First-principles data

amorphous SiO2 surface bearing 4.1 OH groups per nm², reaction Si(OH)(OtBu)3 → C12H27O4Si* + H* (by O-H scission, and then H2O leaves to the gas; Si(OH)(OtBu)3 = tris(tert-butoxy)(hydroxy)silane) at a full inhibitor layer of (dimethylamino)trimethylsilane (bound by SiMe3(NMe2) + H* → SiC3H9* + C2H7N; 2.8 per nm²), 1.45 nm² periodic slab model by rev-vdW-DF2//r²SCAN+rVV10 (remark: not checked against measurements; a higher saddle may lie on the way; an unconfirmed saddle; one patch of a glass that a learned potential made; the slab has a lower form) => ETS relative to the separated reactants 2.52 eV, activation barrier relative to the adsorbed state 3.20 eV, change in transition-state energy on inhibition, inhibited minus uninhibited, most favourable site on each surface 2.70 eV
clean Cu(111), reaction [C2H2N3]* + Ru(tmm)(CO)3 → [C2H2N3]Ru(tmm)(CO)2* + CO (Ru(tmm)(CO)3 = tricarbonyl(trimethylenemethane)ruthenium) at a full inhibitor layer of 1,2,4-triazole (bound by triazole → C2H2N3* + ½ H2; 5.4 per nm²), less one molecule per cell,, 1.48 nm² periodic slab model by optB88-vdW//r²SCAN+rVV10 (remark: not checked against measurements; a spectator ligand has slipped on or left its metal; an unconfirmed saddle; its electronic state is in doubt; the top may be a constrained point on the way into the layer) => ETS relative to the separated reactants 0.72 eV, activation barrier relative to the adsorbed state 1.43 eV
clean TiN(100) surface, reaction [C4H9S]* + LaCp3 → C5H5* + [C4H9S]La(C5H5)2 (LaCp3 = tris(cyclopentadienyl)lanthanum) at a full inhibitor layer of butanethiol (bound by BuSH → C4H9S* + ½ H2; 5.6 per nm²), 1.78 nm² periodic slab model by r²SCAN+rVV10 (remark: not checked against measurements; an inhibitor lifts off the surface, over an unknown barrier; from a constrained structure, not a true saddle; the reference layer relaxed to a lower form) => ETS relative to the separated reactants 3.95 eV, activation barrier relative to the adsorbed state 4.67 eV
clean W(110), reaction [C4H10O3Si]H* + Hf(NMe2)4 → [C4H10O3Si]Hf(NMe2)3* + HNMe2 (Hf(NMe2)4 = tetrakis(dimethylamido)hafnium) at a full inhibitor layer of butyltrihydroxysilane (bound by Si(nBu)(OH)3 → SiC4H11O3* + ½ H2; 5.4 per nm²), less one molecule per cell,, 1.48 nm² periodic slab model by rev-vdW-DF2//r²SCAN+rVV10 (remark: not checked against measurements; the reference layer relaxed to a lower form) => ETS relative to the separated reactants 0.99 eV, activation barrier relative to the adsorbed state 1.53 eV, final-state energy with products adsorbed, relative to reactants at infinite separation 0.61 eV, reaction energy from the separated reactants to the separated products 0.42 eV
amorphous MoO3 with an OH density of 4.1 nm⁻², as a model of native Mo oxide, reaction O-[C4H12NSi]* + Ru(EtCp)2 → O-Ru(EtCp)* + [C4H12NSi]EtCp (Ru(EtCp)2 = bis(ethylcyclopentadienyl)ruthenium) at a full inhibitor layer of bis(dimethylamino)dimethylsilane (bound by SiMe2(NMe2)2 + H* → SiC4H12N* + C2H7N; 2.0 per nm²), 1.46 nm² periodic slab model by HSE06-D3(BJ)//r²SCAN+rVV10 (remark: not checked against measurements; a structure isn't fully relaxed; from a constrained structure, not a true saddle; one patch of a glass that a learned potential made) => ETS relative to the separated reactants 2.64 eV, activation barrier relative to the adsorbed state 3.45 eV
OH-terminated monoclinic HfO2(-111) (2.3 terminal and 2.3 bridging OH nm⁻²), reaction [C6H6N]* + MoCl5 → Cl* + [C6H6N]MoCl4 at a full inhibitor layer of aniline (bound by aniline + OH* → C6H6N* + H2O; 4.6 per nm²), 1.31 nm² periodic slab model by HSE06-D3(BJ)//r²SCAN+rVV10 (remark: not checked against measurements; a higher saddle may lie on the way; an unconfirmed saddle) => ETS relative to the separated reactants 1.92 eV, activation barrier relative to the adsorbed state 2.58 eV
clean Ru(0001), reaction [C5H7O2]* + HfCp2Me2 → Me* + [C5H7O2]Hf(C5H5)2Me* (HfCp2Me2 = bis(cyclopentadienyl)dimethylhafnium) at a full inhibitor layer of acetylacetone (enol) (bound by Hacac → C5H7O2* + ½ H2; 2.5 per nm²), less one molecule per cell,, 1.57 nm² periodic slab model by rev-vdW-DF2//r²SCAN+rVV10 (remark: not checked against measurements; from a constrained structure, not a true saddle) => ETS relative to the separated reactants -0.17 eV, activation barrier relative to the adsorbed state 0.75 eV
uncovered cubic TaN(100) in a distorted form, reaction Ru(acac)3 → C15H20O6Ru* + H* (by C-H scission, on the surface's metal atoms; Ru(acac)3 = tris(acetylacetonato)ruthenium), 1.54 nm² periodic slab model by RPBE//r²SCAN+rVV10 (remark: r2SCAN+rVV10 missed its lab check on barriers; a structure isn't fully relaxed; crowded by its periodic images; its electronic state is in doubt; the ideal slab's distortion is peculiar to this cell) => ETS relative to the separated reactants -0.75 eV
clean Mo(110), reaction Mo(CO)6 → Mo(CO)5* + CO* at a full inhibitor layer of N,N-dimethylaniline (bound by PhNMe2 → C8H10N* + ½ H2; 2.0 per nm²), 1.54 nm² periodic slab model by optB88-vdW//r²SCAN+rVV10 (remark: not checked against measurements; from a constrained structure, not a true saddle) => ETS relative to the separated reactants -0.02 eV, activation barrier relative to the adsorbed state 0.69 eV, change in transition-state energy on inhibition, inhibited minus uninhibited, most favourable site on each surface 4.30 eV
hydroxylated monoclinic ZrO2(-111), with 4.5 bridging OH per nm², carrying the product of O-H* + Ru(dmpd)2 → O-Ru(dmpd)* + Hdmpd, reaction Ru(dmpd)* + H2 → RuH(dmpd)* + H* (with that H on an atom that held the fragment), 1.33 nm² periodic slab model by ωB97M-V//r²SCAN+rVV10 (remark: not checked against measurements; the precursor's own reaction is doubtful) => ETS relative to the separated reactants 0.34 eV, final-state energy with products adsorbed, relative to reactants at infinite separation -0.59 eV
wurtzite CoO(0001) with 5.7 bridging OH per nm² (a model of native cobalt oxide), reaction Ru(tmm)(CO)3 → C7H5O3Ru* + H* (by C-H scission, and then H2O leaves to the gas; Ru(tmm)(CO)3 = tricarbonyl(trimethylenemethane)ruthenium) at a full inhibitor layer of 3-hexyne (bound by hexyne + H* → C6H11*; 2.8 per nm²), less one molecule per cell,, 1.40 nm² periodic slab model by r²SCAN+rVV10 (remark: not checked against measurements; from a constrained structure, not a true saddle; the highest top is that of the by-product's leaving; the true top may be higher) => ETS relative to the separated reactants 1.27 eV, activation barrier relative to the adsorbed state 1.97 eV, energy of an earlier top, at which the bonds change (relative to the separated reactants) 0.32 eV
amorphous WO3 with 4.1 OH per nm² (a model of tungsten's native oxide), reaction O-H* + MoCl5 → O-MoCl4* + HCl at a full inhibitor layer of acetic acid (bound by AcOH + OH* → C2H3O2* + H2O; 3.4 per nm²), less one molecule per cell,, 1.46 nm² cell by rev-vdW-DF2//r²SCAN+rVV10 (remark: not checked against measurements; an unconfirmed saddle; may be too low, as electrons probably enter the slab's coarsely sampled conduction band; one patch of a glass that a learned potential made) => ETS relative to the separated reactants 0.44 eV, activation barrier relative to the adsorbed state 1.39 eV, change in transition-state energy on inhibition, inhibited minus uninhibited, most favourable site on each surface 0.55 eV
Si(100)-2×1 fully covered by H–Si–Si–OH dimers with the same orientation along the row, reaction O-H* + HfCl4 → O-HfCl3* + HCl at a full inhibitor layer of (dimethylamino)trimethylsilane (bound by SiMe3(NMe2) + H* → SiC3H9* + C2H7N; 3.4 per nm²), less one molecule per cell,, 1.18 nm² periodic slab model by rev-vdW-DF2//r²SCAN+rVV10 (remark: not checked against measurements; from a constrained structure, not a true saddle) => ETS relative to the separated reactants 0.15 eV, activation barrier relative to the adsorbed state 0.96 eV, change in transition-state energy on inhibition, inhibited minus uninhibited, most favourable site on each surface 0.59 eV
hydroxylated wurtzite ZnO(0001) (5.6 bridging OH/nm²), reaction O-H* + MoF6 → O-MoF5* + HF (with that O pulled off the surface in the product's settled form), 1.08 nm² periodic slab model by optB88-vdW//r²SCAN+rVV10 (remark: r2SCAN+rVV10 missed its lab check on barriers; the polar slab has an unscreened field; the saddle may be that of another motion) => ETS relative to the separated reactants -2.05 eV, largest barrier from any local minimum along the path 1.24 eV
model Ru native oxide: disordered RuO2 overlayer on Ru(0001), 3.8 OH per nm², reaction CoCp2 → C10H9Co* + H* (by C-H scission, and then H2O leaves to the gas, taking the surface's OH with it; CoCp2 = bis(cyclopentadienyl)cobalt), 1.57 nm² periodic slab model by rev-vdW-DF2//r²SCAN+rVV10 (remark: r2SCAN+rVV10 missed its lab check on barriers; its electronic state is in doubt; one patch of a glass that a learned potential made) => ETS relative to the separated reactants -0.80 eV
β-Si3N4(0001) with 6.0 OH and 6.0 NH per nm², carrying the product of O-H* + Ru(EtCp)(dmpd) → O-Ru(EtCp)* + Hdmpd, reaction Ru(EtCp)* + H2 → RuH* + EtCpH, 1.50 nm² periodic slab model by HSE06-D3(BJ)//r²SCAN+rVV10 (remark: not checked against measurements; a lower path may exist; the reference surface relaxed to a lower form; the slab has a lower form) => ETS relative to the separated reactants 0.96 eV